compound; space group; case; functional; result
KTi2O4; Pmmn; -; r²SCAN; atomic volume 14 Å³/atom
(11-20)-oriented NbS26Ti6V7 surface; #147; -; r²SCAN; surface energy γ 0.4 J m⁻²
(103)-oriented CaNi2Si2 surface; #139; slab: large; r²SCAN; "r2SCAN-calculated hydrogen adsorption energy ΔE_H -0.42 eV; r2SCAN-calculated nitrogen adsorption energy ΔE_N -0.56 eV; difference in adsorption energies (H minus N) at the r²SCAN level 0.14 eV"
CsGe2NiRh; #119; -; r²SCAN; "ρ 6.14 g/cm³; formation energy with respect to competing phases 42 meV/atom; cohesive energy 4.04 eV per atom; electronic density of states at the Fermi level N(EF) 0.20 per eV per atom"
As2Se2Te; #12; -; r2SCAN+rVV10; "ρ 5.55 g/cm³; formation energy with respect to competing phases 2 meV/atom; cohesive energy 2.90 eV per atom"
CoSe4Zn3; #26; -; r²SCAN; ΔHf -0.7 eV per atom
Cu2Ga2SeTe3; #5; -; HSE; calculated direct band gap 1.34 eV
CdIn4S4Se4Zn; #216; -; r2SCAN+rVV10; atomic volume 24 Å³/atom
argutite (GeO2); -; -; r²SCAN; "hydrogenic acceptor binding energy 176.2 meV; hydrogenic donor binding energy 25.5 meV; donor Bohr radius 21.7 Å; static dielectric constant for point-charge screening 12.9"
Ga4Sb3Se4; P312; -; HSE; "calculated direct band gap 1.01 eV; calculated Eg^SOC 0.87 eV"
ScHf2ZrN5; Cmcm; (131) surface; r²SCAN; surface energy γ 1.8 J m⁻²
Cl12CoCr3; #3; -; r2SCAN+U+rVV10; energy barrier for interlayer sliding 0.95 meV/Å^2
La4Ga6IF; R3m; -; r2SCAN+rVV10; total magnetic moment per atom 0.0 μ_B/atom
perovskite BaO3Sn; -; -; an optimally tuned hybrid (PBE-based); "tuned fraction of short-range exact exchange 24.9 %; Wannier spread Ω of the orbital used for tuning 1.00 Å²"
BeMg2Te4Zn; #82; -; r2SCAN+rVV10, without spin-orbit coupling, averaged at 300 K, over all directions; average hole effective mass 0.71 m₀
Ca3S6Y2; #12; -; HSE; "calculated direct band gap 3.38 eV; calculated Eg^SOC 3.03 eV"